At the MACE-MPA-0 (machine-learned potential) level, Sr₁₂Ag₂InGa (Cmmm, No. 65) (remark: without LO-TO splitting) shows a highest phonon wavenumber at q = 0 (without LO–TO splitting) of 112 cm^-1.
At the DFT-PBEsol level, V₆NiBi₂ (P6̄2m, No. 189) (remark: without LO-TO splitting) shows a highest phonon wavenumber at q = 0 (without LO–TO splitting) of 304 cm^-1.
According to PET-OMat-S (machine-learned potential), CaGaSbS (R3m, No. 160) (remark: without LO-TO splitting) has a highest phonon wavenumber at q = 0 (without LO–TO splitting) of 281 cm^-1.
At the PET-OMat-S (machine-learned potential) level, CoNi₃Cu₄ (P4̄m2, No. 115) (remark: without LO-TO splitting) shows a highest phonon wavenumber at q = 0 (without LO–TO splitting) of 275 cm^-1.
According to MACE-MPA-0+D3(BJ) (machine-learned potential), MgZnSiO₄ (Cm, No. 8) (remark: without LO-TO splitting) has a highest phonon wavenumber at q = 0 (without LO–TO splitting) of 777 cm^-1.
At the DFT-PBEsol level, Ti₂NiLi₅ (I4/mmm, No. 139) (remark: without LO-TO splitting) shows a highest phonon wavenumber at q = 0 (without LO–TO splitting) of 453 cm^-1.
At the DFT-PBEsol level, VRuFeIn (F4̄3m, No. 216) (remark: without LO-TO splitting) shows a highest phonon wavenumber at q = 0 (without LO–TO splitting) of 243 cm^-1.
According to MACE-MPA-0 (machine-learned potential), Y3Li4Ge4 (Immm) (remark: without LO-TO splitting) has a highest phonon wavenumber at q = 0 (without LO–TO splitting) of 449 cm^-1.
According to PET-OMat-S (machine-learned potential), CoIr₃Ge₂ (P3m1, No. 156) (remark: without LO-TO splitting) has a highest phonon wavenumber at q = 0 (without LO–TO splitting) of 266 cm^-1.
According to DFT-PBEsol, UBi₂O₆ (P3̄m1, No. 164) (biaxial ε_∥ = +3%, (0001) plane) (remark: without LO-TO splitting) has a highest phonon wavenumber at q = 0 (without LO–TO splitting) of 642 cm^-1.
At the SG4 level, Ca₈Ir (Fm3̄m, No. 225) (remark: without LO-TO splitting) shows a highest phonon wavenumber at q = 0 (without LO–TO splitting) of 226 cm^-1.
According to PET-OMat-S (machine-learned potential), BeMnO₂ (I4̄2d, No. 122) (remark: not the ground state; without LO-TO splitting) has a highest phonon wavenumber at q = 0 (without LO–TO splitting) of 673 cm^-1.